DFT results

Cs2H2Te in C2/c, -1% biaxial strain in the (010) plane | r2SCAN+rVV10 | average electron effective mass: 0.56 m₀
orthorhombic CdMg₃Se₄ in Pmm2 | r²SCAN | calculated minimum direct energy gap: 2.534 eV
monoclinic Hf₂ZrO in Cc | HSE | mean atomic volume: 17.5 Å³ per atom
2H-SnS₂, shear strain of +3.6% between the [11̄00] and [112̄0] directions | GLLB-SC | average electron effective mass: 0.49 m₀